First-principles data

Within r2SCAN + transition-state theory, H_i in a-In-Ga-O (In:Ga = 3:1) (mean over samples) (remark: a learned potential made the glass; the activation energy is too high, to judge by measurements) is found to have a log10(D [cm²/s]) (q = +1, T = 100 °C) of -18.3, a log10(D [cm²/s]) (q = +1, T = 200 °C) of -14.8, a log10(D [cm²/s]) (q = +1, T = 300 °C) of -12.5 and a log10(D [cm²/s]) (q = +1, T = 400 °C) of -10.9. Within HISS + transition-state theory with r2SCAN prefactors, missing oxygen atom in amorphous In-Ga oxide with an In-to-Ga atomic ratio of 1:5 (180-atom model no. 7) (remark: a learned potential made the glass; not checked against measurements) is found to have a log10(D [cm²/s]) (q = +2, T = 100 °C) of -18.3, a log10(D [cm²/s]) (q = +2, T = 200 °C) of -14.9, a log10(D [cm²/s]) (q = +2, T = 300 °C) of -12.8 and a log10(D [cm²/s]) (q = +2, T = 400 °C) of -11.4. Within r2SCAN + transition-state theory, an O vacancy in amorphous In-Zn oxide (In:Zn = 1:2) (156-atom sample no. 1) (remark: a learned potential made the glass; not checked against measurements) is found to have a log10(D [cm²/s]) (q = +2, T = 100 °C) of -21.3, a log10(D [cm²/s]) (q = +2, T = 200 °C) of -17.0, a log10(D [cm²/s]) (q = +2, T = 300 °C) of -14.2 and a log10(D [cm²/s]) (q = +2, T = 400 °C) of -12.3. missing oxygen atom in a low-density amorphous InGaZnO₄ network of 4.75 g/cm³ (168-atom model no. 8) was studied in HSE06 (relaxed in HSE06) + transition-state theory with r2SCAN prefactors (remark: a learned potential made the glass; not checked against measurements; corrected for the glass's own relaxation; a lower path may be missing), where its lg(D / cm² s⁻¹) at 100 °C, Fermi level at EC, with trapping at charge 0 equals -27.7, its lg(D / cm² s⁻¹) at 200 °C, Fermi level at EC, with trapping at charge 0 equals -22.2, its lg(D / cm² s⁻¹) at 300 °C, Fermi level at EC, with trapping at charge 0 equals -18.6 and its lg(D / cm² s⁻¹) at 400 °C, Fermi level at EC, with trapping at charge 0 equals -16.1. Within DD-PBE0 + transition-state theory with r2SCAN prefactors, V_O in amorphous In-Ga-Zn-O (In:Ga:Zn = 4:2:3 at. ratio) (168-atom model no. 1) (remark: a learned potential made the glass; not checked against measurements) is found to have a log10(D [cm²/s]) (q = +2, T = 100 °C) of -22.1, a log10(D [cm²/s]) (q = +2, T = 200 °C) of -17.4, a log10(D [cm²/s]) (q = +2, T = 300 °C) of -14.3 and a log10(D [cm²/s]) (q = +2, T = 400 °C) of -12.2. missing oxygen atom in amorphous Ga-Zn oxide with an Ga-to-Zn atomic ratio of 1:2 (156-atom model no. 7) was studied in HSE06 (relaxed in HSE06) + transition-state theory with r2SCAN prefactors (remark: a learned potential made the glass; not checked against measurements; corrected for the glass's own relaxation), where its log10(D [cm²/s]) (q = +2, T = 100 °C) equals -20.4, its log10(D [cm²/s]) (q = +2, T = 200 °C) equals -16.1, its log10(D [cm²/s]) (q = +2, T = 300 °C) equals -13.4 and its log10(D [cm²/s]) (q = +2, T = 400 °C) equals -11.5. Within r2SCAN + transition-state theory, interstitial H in amorphous In-Ga-Zn-O with an In:Ga:Zn atomic ratio of 1:3:2 (168-atom model no. 4) (remark: a learned potential made the glass; the activation energy is too high, to judge by measurements) is found to have a lg(D / cm² s⁻¹) at 100 °C, Fermi level at EC, with trapping at charge -1 of -18.3, a lg(D / cm² s⁻¹) at 200 °C, Fermi level at EC, with trapping at charge -1 of -14.7, a lg(D / cm² s⁻¹) at 300 °C, Fermi level at EC, with trapping at charge -1 of -12.4 and a lg(D / cm² s⁻¹) at 400 °C, Fermi level at EC, with trapping at charge -1 of -10.8. V_O in amorphous In-Ga-Zn-O (In:Ga:Zn = 10:1:1 at. ratio) (177-atom model no. 1) was studied in HSE06 (relaxed in HSE06) + transition-state theory with r2SCAN prefactors (remark: a learned potential made the glass; not checked against measurements), where its log10(D [cm²/s]) (q = +2, T = 100 °C) equals -18.9, its log10(D [cm²/s]) (q = +2, T = 200 °C) equals -15.1, its log10(D [cm²/s]) (q = +2, T = 300 °C) equals -12.7 and its log10(D [cm²/s]) (q = +2, T = 400 °C) equals -11.0. interstitial H in amorphous In-Ga-Zn-O with an In:Ga:Zn atomic ratio of 4:1:1 (174-atom model no. 5) was studied in HISS + transition-state theory with r2SCAN prefactors (remark: a learned potential made the glass; the activation energy is too high, to judge by measurements), where its log10(D [cm²/s]) (q = +1, T = 100 °C) equals -20.7, its log10(D [cm²/s]) (q = +1, T = 200 °C) equals -17.0, its log10(D [cm²/s]) (q = +1, T = 300 °C) equals -14.5 and its log10(D [cm²/s]) (q = +1, T = 400 °C) equals -12.7. Within HSE06 (relaxed in HSE06) + transition-state theory with r2SCAN prefactors, V_O in amorphous In-Ga-Zn-O (In:Ga:Zn = 3:2:1 at. ratio) (174-atom model no. 5) (remark: a learned potential made the glass; not checked against measurements) is found to have a log10(D [cm²/s]) (q = +2, T = 100 °C) of -19.3, a log10(D [cm²/s]) (q = +2, T = 200 °C) of -15.5, a log10(D [cm²/s]) (q = +2, T = 300 °C) of -13.0 and a log10(D [cm²/s]) (q = +2, T = 400 °C) of -11.2. missing oxygen atom in amorphous In-Zn oxide with an In-to-Zn atomic ratio of 1:1 (162-atom model no. 5) was studied in DD-PBE0 + transition-state theory with r2SCAN prefactors (remark: a learned potential made the glass; not checked against measurements; corrected for the glass's own relaxation), where its log10(D [cm²/s]) (q = +2, T = 100 °C) equals -18.2, its log10(D [cm²/s]) (q = +2, T = 200 °C) equals -14.9, its log10(D [cm²/s]) (q = +2, T = 300 °C) equals -12.8 and its log10(D [cm²/s]) (q = +2, T = 400 °C) equals -11.3. Within HSE06 (relaxed in HSE06) + transition-state theory with r2SCAN prefactors, H_i in a-In-Ga-O (In:Ga = 1:2) (180-atom model no. 7) (remark: a learned potential made the glass; the activation energy is too high, to judge by measurements) is found to have a log10(D [cm²/s]) (q = +1, T = 100 °C) of -19.1, a log10(D [cm²/s]) (q = +1, T = 200 °C) of -15.5, a log10(D [cm²/s]) (q = +1, T = 300 °C) of -13.1 and a log10(D [cm²/s]) (q = +1, T = 400 °C) of -11.5.